DFT results

| Formula | Space group | System | Method | Result |
|---|---|---|---|---|
| monoclinic ThP2 | P2_1/m | (001) facet | r2SCAN+rVV10 | work function φ 5.23 eV |
| sulvanite-type Cu3VTe4 | P-43m | - | the study of doping limits (r2SCAN+rVV10, against HSE06's band edges) | n-type dopability limit below the conduction-band minimum (CBM) -0.16 eV; p-type doping limit above the VBM -0.19 eV |